First-principles data

| Compound | Symmetry | System | Functional | Remark | Result |
|---|---|---|---|---|---|
| RhAsTe | P213 | (001) surface, 12.3 Å film | PBEsol | - | γ_surf 1.1 J/m^2 |
| Nb | - | As(Nb), x_As = 6.25% | r2SCAN | - | cell parameter a 3.294 angstrom; avg. dopant–NN distance (8 neighbors) 2.860 angstrom; relative change in mean atomic volume -0.725 % |
| monoclinic In3Ga3SeTe5 | Cm | - | PBEsol+D3(BJ) | doubtful: it includes the strain energy of another functional's geometry | enthalpy of formation -0.2 eV atom⁻¹ |
| NaLiTa2S4 | P-3m1 | (11-20) surface, 8.3 Å film | PBEsol | - | valence band maximum below the vacuum level 3.8 eV |
| orthorhombic Ba2CdSb2 | Cmc21 | - | HSE06 | - | theoretical direct band gap 1.033 eV |
| Al2PN | Cm | (010) surface, 15.6 Å film | PBEsol | - | γ_surf 1.0 J/m^2 |
| monoclinic ordered HfS0.5Te1.5 | C2/m | two-dimensional (2D) nanosheet, thickness of 3 layers | r2SCAN+D3(BJ) | - | WF 4.8 eV |
| tetragonal YMnFeSi2 | I-4m2 | - | HSE06 | - | magnetic moment 1.1 μB per atom |